We ran r2SCAN meta-GGA on Ni$_2$Pd (space group P$\bar{3}$m1, #164) and found that its net magnetization is 0.6 μB/atom.